Calculated properties

At the WC level, Ga2Al5 (R-3m) shows a D(E) averaged from about 0.4 eV below to about 0.4 eV above EF of 0.407 states/eV per atom.
According to PBE, the (100) surface of anatase HfO2 (I41/amd) (4.0 Å film) has a surface formation energy of 0.9 J/m2.
At the PBEsol level, the tungsten mononitride (101̄0) surface (P6₃mc) (5.0 Å film) shows a surface formation energy of 1.4 J/m2.
According to MACE-MPA-0 (machine-learned potential), the Ga₂AlNAs₂ (010) surface (Imm2) (3.8 Å film) has a surface formation energy of 0.4 J/m2.